Calculated properties

## low-density a-InGaZnO4 (ρ = 4.75 g/cm³), O vacancy holding two H (charge +1; as H2; the missing O was bonded to 1 Ga and 2 Zn; nearest metals Ga at 1.8 Å, Zn at 2.6 Å, Zn at 2.8 Å, In at 3.1 Å and Ga at 3.7 Å)
HSE06 hybrid DFT results
remark: not checked against measurements; a learned potential made the glass; the structure isn't a minimum in HSE06
energy relative to the average of the states with one more and one fewer electron (positive means this form is never stable): 0.99 eV